Calculated properties

| Formula | Space group | Theory | Result |
|---|---|---|---|
| Ti2ZnB2 | Cmmm | DFT-r2SCAN | mass per unit volume 5.45 g cm⁻³; formation energy ΔE_cp relative to the most competing phases 8 meV/atom; crystal binding energy relative to isolated atoms 5.42 eV atom⁻¹; DOS at E_F 0.28 per eV per atom |
| Li11Co2N7 | P1 | DFT-r2SCAN | mass per unit volume 2.64 g cm⁻³; formation energy ΔE_cp relative to the most competing phases 67 meV/atom; crystal binding energy relative to isolated atoms 3.37 eV atom⁻¹ |